When Ag2CoV2Se6 (silver cobalt vanadium selenide) [C2/m] is calculated with r2SCAN, the volume is 22 Å³ per atom.